{"formula": "LiNi2FeO4", "sg": "I4/mmm", "xc": "derived from harmonic phonons (r2SCAN+U, with PBEsol+U's Born charges)", "r2SCAN+U lattice heat capacity per unit volume at 298 K in the harmonic approximation [MJ/(m³·K)]": 3.63}
{"formula": "ilmenite-type NiMnO3", "xc": "derived from harmonic phonons (r2SCAN+U, with PBEsol+U's Born charges)", "r2SCAN+U lattice heat capacity per unit volume at 298 K in the harmonic approximation [MJ/(m³·K)]": 3.13}
{"formula": "HgMnF6", "sg": "R-3", "xc": "derived from harmonic phonons (r2SCAN+U, with PBE+U's Born charges)", "r2SCAN+U lattice heat capacity per unit volume at 298 K in the harmonic approximation [MJ/(m³·K)]": 2.57}
{"formula": "monoclinic Li3MoO4", "sg": "Pc", "xc": "derived from harmonic phonons (r2SCAN+U, with PBEsol+U's Born charges)", "r2SCAN+U lattice heat capacity per unit volume at 298 K in the harmonic approximation [MJ/(m³·K)]": 3.40}
{"formula": "ilmenite NiTiO3", "sg": "R-3", "xc": "derived from harmonic phonons (r2SCAN+U, with PBEsol+U's Born charges)", "r2SCAN+U lattice heat capacity per unit volume at 298 K in the harmonic approximation [MJ/(m³·K)]": 3.07}
{"formula": "monoclinic Li3NiMnO5", "sg": "C2/m", "xc": "derived from harmonic phonons (r2SCAN+U, with PBEsol+U's Born charges)", "r2SCAN+U lattice heat capacity per unit volume at 298 K in the harmonic approximation [MJ/(m³·K)]": 3.65}
{"formula": "monoclinic Na3CoF6", "sg": "P21/c", "xc": "derived from harmonic phonons (r2SCAN+U, with PBEsol+U's Born charges)", "r2SCAN+U lattice heat capacity per unit volume at 298 K in the harmonic approximation [MJ/(m³·K)]": 2.97}
{"formula": "orthorhombic ScTiO3", "sg": "Pnma", "xc": "r2SCAN+U", "r2SCAN+U lattice heat capacity per unit volume at 298 K in the harmonic approximation [MJ/(m³·K)]": 2.98}